{"formula": "SrCaCdAsP", "sg": "Cmc21", "xc": "HISS+SOC", "remark": "doubtful", "effective mass of electrons [m_0]": 0.17}
{"formula": "cubic MgHfIrGa", "sg": "F-43m", "xc": "PBEsol+D3(BJ)-ATM", "effective mass of electrons [m_0]": 1.45}
{"formula": "trigonal Sr2PbS3", "sg": "P-3m1", "xc": "DFT (LDA)", "effective mass of electrons [m_0]": 0.29}
{"formula": "monoclinic ScInZn2Rh2O8", "sg": "C2/m", "xc": "DFT (r2SCAN)", "effective mass of electrons [m_0]": 0.55}
{"formula": "tetragonal Cs2ZrBr5I", "sg": "I4mm", "xc": "DFT (LDA)", "remark": "doubtful", "effective mass of electrons [m_0]": 1.47}
{"formula": "hexagonal SnBeSeTe", "sg": "P63mc", "xc": "BEEF-vdW", "effective mass of electrons [m_0]": 0.50}
{"formula": "MgAl2Se4 spinel", "xc": "SCAN", "effective mass of electrons [m_0]": 0.36}
{"formula": "rhombohedral Sr2BiI", "sg": "R-3m", "xc": "hybrid DFT (HSE06)", "effective mass of electrons [m_0]": 0.19}